Simulation summary

(001)-oriented LiZn2AlSe4 surface in I-42m by DFT (r2SCAN) => surface formation energy 0.55 J/m2
Mg2ZnTe3 in Cmc21, (010) surface by DFT (r2SCAN) => surface formation energy 0.32 J/m2
Ba3Sn2O7 in I4/mmm, (001) surface by DFT (r2SCAN) => surface formation energy 0.54 J/m2
(012)-oriented Sc2SbSe surface in Pmmn by DFT (r2SCAN) => surface formation energy 0.91 J/m2
V5C2 in P-1, (011) surface by DFT (r2SCAN) => surface formation energy 3.07 J/m2
CuGaTeS in I212121, (012) surface by r²SCAN+rVV10 => surface formation energy 0.52 J/m2
(001)-oriented SrMgV(PO4)2 surface in P-1 by r²SCAN+U => surface formation energy 0.81 J/m2
B2 ScAl in Pm-3m, (100) surface by DFT (r2SCAN) => surface formation energy 1.61 J/m2
(131)-oriented LiMg2Ag2 surface in Cmcm by DFT (r2SCAN) => surface formation energy 0.89 J/m2
(101)-oriented kesterite Ag2ZnSnS4 surface by DFT (r2SCAN) (remark: may be polar) => surface formation energy 0.44 J/m2
(211)-oriented scheelite LuVO4 surface by DFT (r2SCAN) => surface formation energy 1.06 J/m2
(010)-oriented RbCdScTe3 surface in Cmcm by r²SCAN+rVV10 => surface formation energy 0.32 J/m2